With DFT-LDA, we obtain for hexagonal UIrSn (P6̄2m, no. 189) a net spin moment of 0.69 Bohr magnetons per atom. With DFT-LDA, we obtain for a neutral In monovacancy (V_{In}) in cubic Ti₆PdIn (Pm3̄, no. 200) (pure-element reservoirs, 32-atom supercell) (remark: doubtful: it includes the strain energy of another functional's geometry) a formation energy E_f of 3.91 eV. Calculations on the (100) surface of tetragonal CaMnSb₂ (P4/nmm, no. 129) (t_film = 4.3 Å) with mBEEF (remark: not the ground state) yield a work function of 4.26 eV. Calculations on a Sb substitutional on Si (Sb_{Si}) (4-fold site) in tetragonal ScPt₂Si₂ (P4/nmm, no. 129) (1-in-16 replacement) with N12 yield an average DOS within approximately ±0.4 eV of the Fermi level of 0.455 states/eV per atom. Calculations on the (010) surface of orthorhombic MnAl₂ (Fddd, no. 70) (t_film = 9.8 Å) with DFT (PBEsol) yield a γ_surf of 2.26 J m-2. Calculations on the (100) surface of Cd3Hg2SeTe4 (Imm2) (9.1 Å film) with r2SCAN+D3(BJ) yield an EA of 4.07 eV. Calculations on monoclinic Sc₄GeTeSe₂ (P2/m, no. 10) with SOGGA11 yield an average DOS within approximately ±0.4 eV of the Fermi level of 0.429 states/eV per atom. With BLYP, we obtain for Fe substituting for Ir in Ti3IrO (I4/mcm) (1 in 8) an average DOS within approximately ±0.4 eV of the Fermi level of 0.814 states/eV per atom. With r2SCAN meta-GGA, we obtain for a neutral In interstitial in CuIn (I4/m) (24-atom cell, In-rich) a formation energy E_f of 0.75 eV. Calculations on orthorhombic Ti₂Sn (Pnma, no. 62) with r2SCAN meta-GGA yield an E_form of -0.38 eV atom⁻¹. Calculations on a slab model of the (001) surface of Au₄Cu₂Zn₃ (thickness ≈ 12 Å, indices referred to the ordered cell, Pd substituted for the outermost Au) with BEEF-vdW yield a work function of 4.75 eV. Calculations on NiAl2B2 (P4/mbm) with r2SCAN meta-GGA yield a computed electronic band gap of 0.00 eV.